Computed values

Formula, Symmetry, System, Functional, Remark, Result
PbGeS3, P21/c, "sheet, 2 layers", rev-vdW-DF2, -, electron affinity 4.29 eV
L10 NiZn, No. 123, "(110) surface plane, 5.8 Å thin film", GGA-PBEsol, doubtful: it includes the strain energy of another functional's geometry, surface energy 1.89 J/m²
WC-type NbN, P-6m2, "(11-20) surface, 7.4 Å film", PET-MAD-S 1.6 (machine-learned potential), -, surface energy 3.31 J/m²
PdNiGeSi, P21, "(001) surface, 16.7 Å film", r2SCAN+rVV10, doubtful: it includes the strain energy of another functional's geometry, surface energy 1.18 J/m²